DFT results

HSE06 run on cubic aluminium arsenide, silicon replacing aluminum, charge-state-specific ground-state geometry (remark: not checked against measurements) finished: elastic dipole P at charge +1, Fermi level at the valence band maximum, with P_ij = P δ_ij (positive for expansion of the host) = -2.0 eV
r2SCAN run on zinc-blende SiGe [F-43m], interstitial Co, an ordered alloy, in the lowest form on its migration path (remark: a rival form or path lies close; not checked against measurements) finished: elastic dipole P at charge +1, Fermi level at the valence band maximum, with P_ij = P δ_ij (positive for expansion of the host) = 2.5 eV
DD-r2SCAN run on zinc-blende gallium monophosphide [F-43m], manganese replacing gallium, charge-state-specific ground-state geometry (remark: not checked against measurements) finished: elastic dipole P at charge -1, Fermi level at the valence band maximum, with P_ij = P δ_ij (positive for expansion of the host) = 2.2 eV
RPBE run on B2 RuAl [Pm-3m], Ta on Al's site (remark: not checked against measurements) finished: isotropic elastic dipole (positive for lattice expansion) = 6.2 eV
r2SCAN run on zinc-blende indium monophosphide [F-43m], silicon replacing indium, charge-state-specific ground-state geometry finished: elastic dipole P at charge +1, Fermi level at the valence band maximum, with P_ij = P δ_ij (positive for expansion of the host) = -6.6 eV
r2SCAN run on zinc-blende gallium monoarsenide, interstitial fluorine, in the lowest-energy configuration along its migration path (remark: this method missed its lab check) finished: elastic dipole P at charge -1, Fermi level at the valence band maximum, with P_ij = P δ_ij (positive for expansion of the host) = 2.4 eV
HSE06 run on c-elemental silicon, interstitial potassium, in the lowest-energy configuration along its migration path (remark: the same calculation in r2SCAN missed its lab check) finished: elastic dipole P at charge +1, Fermi level at the valence band maximum, with P_ij = P δ_ij (positive for expansion of the host) = 16.1 eV
r2SCAN run on osbornite (titanium(III) nitride), cobalt replacing titanium (remark: not checked against measurements) finished: isotropic elastic dipole (positive for lattice expansion) = -1.3 eV
r2SCAN run on Rh [Fm-3m], Cd on Rh's site (remark: the same calculation in PBEsol missed its lab check) finished: isotropic elastic dipole (positive for lattice expansion) = 8.4 eV
RPBE run on rock-salt TaC [Fm-3m], vacancy of Ta (remark: not checked against measurements) finished: isotropic elastic dipole (positive for lattice expansion) = -5.2 eV
r2SCAN run on rock-salt TiC [Fm-3m], Cd on Ti's site (remark: not checked against measurements) finished: isotropic elastic dipole (positive for lattice expansion) = 11.5 eV
PBEsol run on B1 zirconium(III) nitride, antimony replacing zirconium (remark: not checked against measurements) finished: isotropic elastic dipole (positive for lattice expansion) = 8.9 eV
RPBE run on Cu [Fm-3m], Rh on Cu's site (remark: the same calculation in PBEsol missed its lab check) finished: isotropic elastic dipole (positive for lattice expansion) = 2.0 eV
RPBE run on B2 nickel monoaluminide [Pm-3m], germanium replacing aluminum (remark: not checked against measurements) finished: isotropic elastic dipole (positive for lattice expansion) = 0.8 eV
r2SCAN run on fcc iridium, interstitial nitrogen, in the lowest-energy configuration along its migration path (remark: the same calculation in PBEsol missed its lab check) finished: isotropic elastic dipole (positive for lattice expansion) = 24.8 eV
r2SCAN run on diamond-cubic Ge [Fd-3m], interstitial vanadium (V, which isn't a vacancy), in the lowest form on its migration path (remark: this method missed its lab check) finished: elastic dipole P at charge +2, Fermi level at the valence band maximum, with P_ij = P δ_ij (positive for expansion of the host) = 6.5 eV